Calculated properties

We ran r²SCAN+SOC on Au2 Ga2 Sn1(0001) (P6_3/mmc) (6.4-Å-thick slab) (remark: doubtful) and found that its N(E) within ~0.2 eV of EF is 0.507 states/eV per atom. We ran r²SCAN on a (001) film of MgY2Se3 (about 9 Å thick (on the ordered crystal's own axes), with Sc for the outermost Y) and found that its N(E) within ~0.2 eV of EF is 0.585 states/eV per atom. When Mo8 Ta1 (I4/mmm) is calculated with HSE06, the N(E) within ~0.2 eV of EF is 0.405 states/eV per atom. We ran r²SCAN+SOC on Ag1 Rh2 Si1 (P4/mmm) and found that its N(E) within ~0.2 eV of EF is 0.437 states/eV per atom and its Fermi velocity averaged over the Fermi surface is 5.419 10⁵ m/s. We ran r²SCAN-L on Ir2ZnAl (Fm-3m) and found that its N(E) within ~0.2 eV of EF is 0.246 states/eV per atom and its Fermi velocity averaged over the Fermi surface is 9.741 10⁵ m/s. We ran LDA (VWN) on a (001)-oriented film of Al1 Cu2 (approximately 11 Å thick) and found that its N(E) within ~0.2 eV of EF is 0.275 states/eV per atom. When Cu1 La1 Ni1 Y1 (F-43m) is calculated with OFR2, the N(E) within ~0.2 eV of EF is 0.764 states/eV per atom and the Fermi velocity averaged over the Fermi surface is 4.031 10⁵ m/s. When Hf5 Mo1 N6(10-10) (P-62m) (13.8-Å-thick slab) is calculated with HSE06, the N(E) within ~0.2 eV of EF is 0.285 states/eV per atom.